* low-density amorphous InGaZnO4 (5.53 g/cm³), O atom (bonded to 1 In and 2 Ga; 2.86 Å from the defect) at interstitial H (charge -1; as a hydroxyl; nearest metals In at 2.6 Å, Ga at 2.6 Å, Ga at 3.1 Å, In at 3.3 Å and Ga at 3.4 Å): r2SCAN meta-GGA (remark: not checked against measurements; a learned potential made the glass; metals trap two of the electrons, and in HSE06 such forms are almost never as stable as charge +1; without the cell's charged background, about 0.2 eV higher per unit of positive charge; with the core hole its sign may differ) initial-state chemical shift of the O 1s binding energy from its mean in the defect-free film 1.07 eV, initial-state ΔBE(O 1s) vs. the same atom without the defect 0.21 eV